Computed values

compound	system	theory	length of the shortest adsorbate-to-surface C-Mo bond [Å]
CH2 adsorbed on bare Mo(110)	coverage 0.89 per nm², intact	rev-vdW-DF2	2.19